Calculated properties

| crystal | symmetry | functional | valence-band separation Ev1 − Ev2 [eV] |
|---|---|---|---|
| Ga2Sn2S5 | Pna21 | r2SCAN meta-GGA | 0.04 |
| Tl2AgGaF6 | Fm-3m | r2SCAN meta-GGA | 0.00 |
| B1 potassium iodide | - | r2SCAN+rVV10 | 0.00 |
| Sr6N3ClF2 | P-3m1 | r2SCAN meta-GGA | 0.00 |
| rubidium ditungstate | P2_1/c | r2SCAN meta-GGA | 0.00 |
| CsGaO2 | Cmce | r2SCAN meta-GGA | 0.00 |
| BiMg2SbO6 | R3 | r2SCAN meta-GGA | 1.33 |
| LiAgPb2F6 | R-3 | r2SCAN meta-GGA | 0.00 |
| RbKPbO3 | C2/c | r2SCAN meta-GGA | 0.00 |
| Li4Ce3Se8 | R-3m | r2SCAN+rVV10 | 0.12 |
| MgZn2P2 | P-3m1 | r2SCAN meta-GGA | 0.00 |
| KBiCu2S3 | P-1 | r2SCAN meta-GGA | 0.11 |
| CdAl2B28 | P1 | r2SCAN meta-GGA | 0.02 |
| HgSnBrCl | Pm | r2SCAN+rVV10 | 1.82 |
| Tl2CaCeS4 | P2/m | r2SCAN+rVV10 | 0.66 |
| C26H24Cl6N2O2Pt | P-1 | r2SCAN+rVV10 | 0.12 |
| K2MgO2 | Ibam | r2SCAN meta-GGA | 0.30 |
| FrTcO4 | I4_1/amd | r2SCAN meta-GGA | 0.00 |
| Li3YSc2Te6 | C2/m | r2SCAN+rVV10 | 0.00 |
| BaAl4O7 | Pnma | r2SCAN meta-GGA | 0.00 |
| Cu3NbTe2Se2 | Cmm2 | r2SCAN+rVV10 | 0.02 |
| Na2Ca3Br8 | C2/m | r2SCAN+rVV10 | 0.01 |
| Cs3NdAc2Se6 | C2/m | r2SCAN+rVV10 | 0.00 |
| Sr11(CN2)2N6 | P4_2/mnm | r2SCAN meta-GGA | 0.00 |
| Sr2Sc2O5 | P4/mmm | r2SCAN meta-GGA | 0.13 |
| Na3Tl3CdCl8 | R-3m | r2SCAN+rVV10 | 0.27 |
| AsBr5Cl6 | P-1 | r2SCAN+rVV10 | 0.16 |
| K3Bi | P63cm | r2SCAN+rVV10 | 0.00 |
| Rb3Pr2SmO6 | C2/m | r2SCAN meta-GGA | 0.00 |
| Ba2SrSnSe4 | P2/m | r2SCAN+rVV10 | 0.86 |
| K2TlVSe4 | I-42m | r2SCAN+rVV10 | 0.01 |
| CdIn2GeN4 | I-42m | r2SCAN meta-GGA | 0.09 |